## tetragonal CrPt9In2 (space group P4/mmm)
r2SCAN results
maximum integrated spin magnetization within an atomic sphere: 2.97 μB

## CsMoH2Cl8 (space group P-1)
r²SCAN+U+rVV10 results
maximum integrated spin magnetization within an atomic sphere: 0.77 μB

## monoclinic FeZr4Se8 (space group C2/m)
r2SCAN results
maximum integrated spin magnetization within an atomic sphere: 3.11 μB

## hexagonal BaFe2Ga9 (space group P6/mmm)
r2SCAN results
maximum integrated spin magnetization within an atomic sphere: 1.38 μB

## Rb2NbI2Cl4 (space group Fmmm)
r²SCAN+rVV10 results
maximum integrated spin magnetization within an atomic sphere: 0.61 μB

## orthorhombic YCoAg (space group Cmcm)
r2SCAN results
maximum integrated spin magnetization within an atomic sphere: 1.53 μB

## C26H24MnN6O2S2 (space group P-1)
r²SCAN+rVV10 results
maximum integrated spin magnetization within an atomic sphere: 4.11 μB

## triclinic MnPF (space group P-1)
r2SCAN results
maximum integrated spin magnetization within an atomic sphere: 3.84 μB

## orthorhombic FeGeOSe (space group P212121)
r2SCAN results
maximum integrated spin magnetization within an atomic sphere: 3.13 μB
average spin splitting in the highest 1 eV of occupied states: 0.074 eV
splitting between spin-up and spin-down bands averaged over the bottom 1 eV of empty states: 0.040 eV
stabilization energy of the best altermagnetic state over the best competing magnetic state: 9.2 meV per magnetic atom

## orthorhombic Eu2SnS4 (space group Pbam)
r²SCAN+rVV10 results
maximum integrated spin magnetization within an atomic sphere: 6.67 μB
stabilization energy of the best altermagnetic state over the best competing magnetic state: -11 meV per magnetic atom

## orthorhombic LiMgIrO4 (space group Imma)
r2SCAN results
maximum integrated spin magnetization within an atomic sphere: 0.82 μB
stabilization energy of the best altermagnetic state over the best competing magnetic state: -24 meV per magnetic atom

## orthorhombic Ag3SeF8 (space group C222)
r2SCAN results
maximum integrated spin magnetization within an atomic sphere: 0.28 μB

## cubic ScCoRuIn (space group F-43m)
r2SCAN results
maximum integrated spin magnetization within an atomic sphere: 1.39 μB

## Ba8InSn2 (space group C2/m)
r2SCAN results
maximum integrated spin magnetization within an atomic sphere: 0.26 μB

## orthorhombic RbGd2Ag3Te5 (space group Cmcm)
r²SCAN+rVV10 results
maximum integrated spin magnetization within an atomic sphere: 7.02 μB
stabilization energy of the best altermagnetic state over the best competing magnetic state: -1.4 meV per magnetic atom

## Ra2CaNpO6 (space group C2/m)
r²SCAN+U results
maximum integrated spin magnetization within an atomic sphere: 1.05 μB